{"compound": "Ti3Ru2Al", "space_group": "P4/mmm", "method": "GGA-PBEsol", "lowest optical phonon at the zone centre (negative if imaginary) [cm⁻¹]": 121.9}
{"compound": "CsRb2MnO4", "space_group": "I-42m", "method": "GGA-PBEsol", "largest spin moment on one atom [μB]": 1.458}
{"compound": "Co2Pt3Ni2", "space_group": "R3m", "method": "EAM (force field)", "elastic constant C44 [GPa]": 61.22, "Poisson's ratio (Hill average)": 0.358, "longitudinal speed of sound in a polycrystal [km/s]": 4.324, "transverse speed of sound in a polycrystal [km/s]": 2.033, "elastic Debye temperature [K]": 291.5}
{"compound": "CrCu2", "space_group": "I4/mmm", "method": "SG4", "remark": "not the ground state; doubtful", "elastic Debye temperature [K]": 386.8}
{"compound": "VF3Cl", "space_group": "Pm-3m", "method": "r²SCAN", "lattice constant a [Å]": 3.949, "density [g/cm³]": 3.866, "mean distance to the nearest neighbour [Å]": 2.138}
{"compound": "Ti4Co2CuIn4", "space_group": "P2/m", "method": "SevenNet-l3i5 (machine-learned potential)", "bulk modulus [GPa]": 91}
{"compound": "Mn2FeCoC4", "space_group": "I-4", "method": "PBEsol+DMFT", "largest lasting moment of a d shell in the paramagnet [μB]": 0.632, "largest instantaneous moment of a d shell [μB]": 1.943, "mass enhancement of the quasiparticles": 1.793}
{"compound": "Nb2Co2In", "space_group": "P4/mbm", "method": "GGA-PBEsol", "density of states within about 0.2 eV of the Fermi level [states/eV per atom]": 0.727}
{"compound": "ordered AgAlS0.5Te1.5", "space_group": "P1", "system": "P1-ordered, unlike-pair fraction 42%", "method": "SevenNet-0 (machine-learned potential)", "transverse speed of sound in a polycrystal [km/s]": 1.576, "elastic Debye temperature [K]": 172.3}
{"compound": "Co2Ni2Cu3", "space_group": "Imm2", "system": "pressure: 16 GPa", "method": "GGA-PBEsol", "density of states within about 0.2 eV of the Fermi level [states/eV per atom]": 1.002, "spin polarisation near the Fermi level [%]": -66.20, "largest spin moment on one atom [μB]": 1.582}
{"compound": "CrPd5Cu2", "space_group": "I4/mmm", "method": "WC", "remark": "not the ground state", "net magnetic moment [μB per atom]": 0.4}
{"compound": "ordered MgSn0.75Ge0.25N2", "space_group": "P1", "method": "r²SCAN", "lattice constant a [Å]": 5.394, "lattice constant b [Å]": 5.811, "lattice constant c [Å]": 6.814, "density [g/cm³]": 4.960, "mean distance to the nearest neighbour [Å]": 2.006}
{"compound": "Ni2TeSe6", "space_group": "P-31m", "method": "PBEsol+DMFT", "largest lasting moment of a d shell in the paramagnet [μB]": 0.162, "largest instantaneous moment of a d shell [μB]": 1.089, "mass enhancement of the quasiparticles": 1.195}
{"compound": "cubic BaZrO3", "space_group": "Pm-3m", "system": "biaxial ε_∥ = -1%, (110) plane", "method": "GLLB-SC", "remark": "doubtful", "hole mass (harmonic mean over directions) [m_e]": 1.540}
{"compound": "Ti2AlN MAX phase", "method": "r²SCAN", "lattice constant a [Å]": 2.981, "lattice constant c [Å]": 13.61, "density [g/cm³]": 4.334, "mean distance to the nearest neighbour [Å]": 2.266, "shortest distance from Ti to its first shell of neighbours [Å]": 2.081, "longest distance from Ti to its first shell of neighbours [Å]": 2.081, "measured": "a = 2.99, c = 13.61 Å, density 4.3 g/cm³ (H phase, from X-ray lattice parameters)"}
{"compound": "Sc4SbTe3", "space_group": "Pmmm", "method": "GGA-PBEsol", "density of states within about 0.4 eV of the Fermi level [states/eV per atom]": 0.658, "energy relative to the I4/mmm order [meV/atom]": 2.335}
{"compound": "Fe4O5", "space_group": "I4/m", "method": "GGA-PBEsol", "density of states within about 0.2 eV of the Fermi level [states/eV per atom]": 0.848, "spin polarisation near the Fermi level [%]": -8.58, "largest spin moment on one atom [μB]": 3.624}
{"compound": "YPdAl5", "space_group": "P4/mmm", "method": "PET-OMAD-S (machine-learned potential)", "remark": "without LO-TO splitting", "highest zone-center phonon frequency [cm⁻¹]": 325}
{"compound": "C4H9Cl2F3O3PSeSb", "space_group": "P21/c", "method": "rVV10", "remark": "doubtful: two programs disagree under rVV10", "calculated smallest direct gap [eV]": 2.622}
{"compound": "ordered MoSe0.25Te1.75", "space_group": "Pm", "method": "LDA", "remark": "doubtful: it includes the strain energy of another functional's geometry", "formation energy [eV per atom]": -0.3}
{"compound": "NbAu2", "space_group": "P6/mmm", "system": "biaxial ε_∥ = +3%, (0001) plane", "method": "r²SCAN", "energy relative to the unstrained cell [meV/atom]": 37.74, "mean in-plane stress, positive in tension [GPa]": 11.12}
{"compound": "Cd4GeSiO8", "space_group": "P2/m", "method": "HSE06@PBE", "calculated band gap [eV]": 2.3}
{"compound": "ScPtCuZn", "space_group": "F-43m", "method": "HSE06", "density of states within about 0.2 eV of the Fermi level [states/eV per atom]": 0.390, "mean Fermi velocity [10⁵ m/s]": 8.283}
{"compound": "C6H8B2O4", "space_group": "P-1", "system": "biaxial ε_∥ = -1.2%, (010) plane", "method": "mTASK", "remark": "doubtful", "mean electron effective mass [electron masses]": 2.16}